Calculated properties

HfTi2VO8 (space group Pm), +2.4% uniaxial strain along [100], other dimensions held | PBEsol | net magnetic moment μ 0.1 μB per atom
rhombohedral intermetallic Fe3In2 (space group R-3m), -0.5% biaxial strain parallel to (0001) | vdW-DF-C09 | net magnetic moment μ 1.2 μB per atom
hexagonal molybdenum cobalt germanide MoCoGe (space group P-62m), fixed TiCoGe cell | PBEsol | net magnetic moment μ 0.4 μB per atom
cubic intermetallic TiMoCoPt (space group F-43m) | PBE (remark: not the ground state) | net magnetic moment μ 0.2 μB per atom
EuSnN2 (space group P3m1) | r2SCAN+rVV10 | net magnetic moment μ 1.7 μB per atom
hexagonal intermetallic LiNi6Al6 (space group P6/mmm) | PBE | net magnetic moment μ 0.0 μB per atom
orthorhombic intermetallic HfV6In6 (space group Cmmm) | PBE | net magnetic moment μ 0.0 μB per atom
Co (space group Fm-3m) | r2SCAN | net magnetic moment μ 1.9 μB per atom [measured: saturation moment per atom 1.8 μB (fcc)]